According to r²SCAN shifted to the HSE06 gap + SOC, PaPdGeH (P3m1) has an ordinary-ray index of refraction at a wavelength of 589 nm of 3.91 and a refractive index at 589 nm for light polarized along c of 3.52.
According to r²SCAN+rVV10, CaMgBi (I4/mmm) has a N(E_F) of 0.19 per eV per atom.
According to r²SCAN, P2 Rh9 Sn3 Y3 (No. 189) has an imaginary part of the interband dielectric function at 3 eV of 14 and an imaginary part of the interband dielectric function at 5 eV of 9.4.
According to r²SCAN, Ca2 O12 Si4 Zr1 (No. 11) has an electron effective mass m* of 3.20 mₑ.
According to r²SCAN, CrPtZn2 (Fm-3m) has a plasma frequency of 4.71 eV, a Fermi velocity v_F (rms) of 7.51 ×10⁵ m/s and a product of resistivity and mean free path of 16.9 ×10⁻¹⁶ Ω m².
At the r²SCAN level, As1 Cd1 Ge1 P1 Sn1 (No. 1) shows a worst-axis resistivity scaling figure of merit ρ_0 × λ of 665 ×10⁻¹⁶ Ω m².
According to r²SCAN+rVV10, Ac1 Cl1 Te1 (No. 129) has an E above hull of 0.0 meV/atom, a cohesive energy per atom of 5.00 eV/atom, a density of 7.00 g/cm3 and a heat of formation with spin-orbit effects included of -2.437 eV/atom.
According to r²SCAN, Al5 Au1 Ru4 (No. 123) has a formation energy from the elements of -0.7 eV/atom.
According to r²SCAN, Co1 Ge2 La1 Ru1 (No. 119) has a N(E_F) of 0.57 per eV per atom.
At the r²SCAN level, Ni1 Pt2 Ti1 (No. 123) shows a minimum Ni–Pt interatomic distance of 2.68 Å and a minimum Ti–Pt interatomic distance of 2.68 Å.
According to r²SCAN, B2 Cr1 Ru5 Sc2 (No. 127) (remark: metallic, and in good metals electrons carry most of the heat) has a K/G of 2.15, a longitudinal elastic wave velocity (v_l) of 6.78 km s⁻¹, a transverse sound velocity of 3.63 km s⁻¹, a Debye-averaged speed of sound of 4.06 km s⁻¹, a Debye temperature T_D of 516 K and a minimum lattice thermal conductivity of 1.4 W/(m K).
At the r²SCAN level, ZrTiMnIr (F-43m) shows a compression modulus of 202 GPa.